Simulation summary

| crystal | space group | functional | result |
|---|---|---|---|
| LiFe(HPO3)2 | I-42d, tetragonal | r2SCAN+U | EFG V_zz (H) 1.74 ×10²¹ V/m²; electric field gradient asymmetry η at the hydrogen nucleus 0.01; magnitude of the H quadrupole coupling constant 0.120 MHz; frequency of the uppermost H NQR line 0.091 MHz; EFG V_zz (P) -2.48 ×10²¹ V/m²; electric field gradient asymmetry η at the phosphorus nucleus 0.64 |
| Sc3Pd2CuIn3 | P-62m, hexagonal | r²SCAN | EFG V_zz (Sc) 1.76 ×10²¹ V/m²; electric field gradient asymmetry η at the scandium nucleus 0.17; magnitude of the Sc quadrupole coupling constant 9.38 MHz; frequency of the uppermost Sc NQR line 2.00 MHz; EFG V_zz (Pd) 13.2 ×10²¹ V/m²; electric field gradient asymmetry η at the palladium nucleus 0.00 |
| Ir3PdSn4 | P2/m | r²SCAN | EFG V_zz (Pd) -13.9 ×10²¹ V/m²; electric field gradient asymmetry η at the palladium nucleus 0.02; magnitude of the Pd quadrupole coupling constant 221 MHz; frequency of the uppermost Pd NQR line 66.4 MHz |
| La4P2TeSe | P2/m, monoclinic | r2SCAN+rVV10 | EFG V_zz (Te) 0.65 ×10²¹ V/m²; electric field gradient asymmetry η at the tellurium nucleus 0.48; EFG V_zz (Se) -0.50 ×10²¹ V/m²; electric field gradient asymmetry η at the selenium nucleus 0.41 |
| Ag2AuZn2 | Immm | r²SCAN | EFG V_zz (Ag) -5.13 ×10²¹ V/m²; electric field gradient asymmetry η at the silver nucleus 0.79; EFG V_zz (Zn) 4.52 ×10²¹ V/m²; electric field gradient asymmetry η at the zinc nucleus 0.35; magnitude of the Zn quadrupole coupling constant 13.3 MHz; frequency of the uppermost Zn NQR line 3.91 MHz |
| SrAu6Al | R-3m, rhombohedral | r²SCAN | EFG V_zz (Sr) -5.39 ×10²¹ V/m²; electric field gradient asymmetry η at the strontium nucleus 0.00; magnitude of the Sr quadrupole coupling constant 39.8 MHz; frequency of the uppermost Sr NQR line 6.63 MHz; EFG V_zz (Al) 5.45 ×10²¹ V/m²; electric field gradient asymmetry η at the aluminum nucleus 0.00 |
| CsSnPO4 | Pnma | r²SCAN | EFG V_zz (P) -2.73 ×10²¹ V/m²; electric field gradient asymmetry η at the phosphorus nucleus 0.58 |
| ZrNbNiP | P21/m | r²SCAN | EFG V_zz (Zr) -3.08 ×10²¹ V/m²; electric field gradient asymmetry η at the zirconium nucleus 0.80; magnitude of the Zr quadrupole coupling constant 13.1 MHz; frequency of the uppermost Zr NQR line 3.58 MHz; EFG V_zz (Nb) -1.66 ×10²¹ V/m²; electric field gradient asymmetry η at the niobium nucleus 1 |
| Ba4In2Am2O11 | Amm2 | r²SCAN | EFG V_zz (In) -9.20 ×10²¹ V/m²; electric field gradient asymmetry η at the indium nucleus 0.67; magnitude of the In quadrupole coupling constant 172 MHz; frequency of the uppermost In NQR line 27.6 MHz |
| ZrPdZn11 | C2/m, monoclinic | r²SCAN | EFG V_zz (Zr) -2.04 ×10²¹ V/m²; electric field gradient asymmetry η at the zirconium nucleus 0.01; magnitude of the Zr quadrupole coupling constant 8.67 MHz; frequency of the uppermost Zr NQR line 2.60 MHz; EFG V_zz (Pd) -1.93 ×10²¹ V/m²; electric field gradient asymmetry η at the palladium nucleus 0.26 |
| C4H11GaN2S2 | P21/c, monoclinic | r2SCAN+rVV10 | EFG V_zz (Ga) -2.36 ×10²¹ V/m²; electric field gradient asymmetry η at the gallium nucleus 0.60; magnitude of the Ga quadrupole coupling constant 9.76 MHz; frequency of the uppermost Ga NQR line 5.17 MHz |
| CsCoMnCl6 | C2, monoclinic | r2SCAN+U+rVV10 | EFG V_zz (Cs) -8.31 ×10²¹ V/m²; electric field gradient asymmetry η at the cesium nucleus 0.04; magnitude of the Cs quadrupole coupling constant 0.690 MHz; frequency of the uppermost Cs NQR line 0.148 MHz; EFG V_zz (Co) -8.57 ×10²¹ V/m²; electric field gradient asymmetry η at the cobalt nucleus 0.28 |
| Ba4O3 | P-43m, cubic | r2SCAN+rVV10 | EFG V_zz (Ba) 17.6 ×10²¹ V/m²; electric field gradient asymmetry η at the barium nucleus 0.00; magnitude of the Ba quadrupole coupling constant 100 MHz; frequency of the uppermost Ba NQR line 50.2 MHz; EFG V_zz (O) 0.70 ×10²¹ V/m²; electric field gradient asymmetry η at the oxygen nucleus 0.00 |
| OsOF5 | Pna21, orthorhombic | r2SCAN+rVV10 | EFG V_zz (O) -8.58 ×10²¹ V/m²; electric field gradient asymmetry η at the oxygen nucleus 0.01; magnitude of the O quadrupole coupling constant 5.31 MHz; frequency of the uppermost O NQR line 1.59 MHz |
| Nb6RhAl | Pm-3, cubic | r²SCAN | EFG V_zz (Nb) 9.30 ×10²¹ V/m²; electric field gradient asymmetry η at the niobium nucleus 0.48; magnitude of the Nb quadrupole coupling constant 71.9 MHz; frequency of the uppermost Nb NQR line 11.8 MHz; EFG V_zz (Rh) 0.00 ×10²¹ V/m²; EFG V_zz (Al) 0.00 ×10²¹ V/m² |
| Cs3SrCd2F9 | P-3m1, trigonal | r²SCAN | EFG V_zz (Sr) -0.98 ×10²¹ V/m²; electric field gradient asymmetry η at the strontium nucleus 0.00; magnitude of the Sr quadrupole coupling constant 7.23 MHz; frequency of the uppermost Sr NQR line 1.20 MHz; EFG V_zz (Cd) 0.30 ×10²¹ V/m²; electric field gradient asymmetry η at the cadmium nucleus 0.00 |